First-principles data

Calculations on the band of the antisymmetric deformation of CH3 bonded to N (11 modes per cell) at the reacting site after the step Si-H* + Hf(NMe2)4 → Si-Hf(NMe2)3* + HNMe2 on (2×1)-reconstructed Si0.5Ge0.5(100) surface with each dimer atom capped by a single H (simulation cell of 1.2 nm²) with DFT (PBEsol) (remark: one random arrangement of the alloy; the product may have lower forms) yield a mean harmonic wavenumber weighted by IR intensity of 1412 cm^-1.